Simulation summary

| Compound | System | Theory | Remark | Result |
|---|---|---|---|---|
| amorphous oxide of In and Ga in the atomic ratio 1:1 | In atom (bonded to 5 O; 3.98 Å from the defect) at an O vacancy with one H 3.2 Å away (charge -1; as H on metal; the missing O was bonded to 3 In and 1 Ga; the metals nearest to the vacant site are Ga at 1.7 Å, In at 1.8 Å, In at 2.5 Å, Ga at 3.6 Å and Ga at 3.7 Å) | DFT (r2SCAN) | such values missed their lab check, which had only other elements; a learned potential made the glass; metals trap two of the electrons, and in HSE06 such forms are almost never as stable as charge +1 | ¹¹⁵In C_Q -376 MHz; ηQ 0.68 |
| clean (110) facet of NiAl | ordered monolayer of the sulfonic acid C8H18O3S (R-SO3H → RSO3* + ½ H2, R = octyl) | BEEF-vdW on rev-vdW-DF2 geometries | not checked against measurements; a small difference, which magnifies errors | energy change per molecule added on taking the packing density from 3.46 to 4.33 per nm² (negative if energy is released) -2.1 eV |